Simulation summary

Compound & Space group & System & Theory & Result \\
\hline
BaO$_{9}$Si$_{4}$ & P-6c2 & Cu dopant on a Si site ($\mathrm{Cu_{Si}}$) (6-fold site), site fraction 1/8 & AM05 & net spin magnetic moment per cell 1 μ_B; largest on-site spin moment 0.474 μ_B \\
Br$_{3}$Sc & - & Se dopant on a Br site ($\mathrm{Se_{Br}}$) in a sheet, 16.7% Se doping & MS-PBEl & conduction band minimum below the vacuum level 5.9 eV \\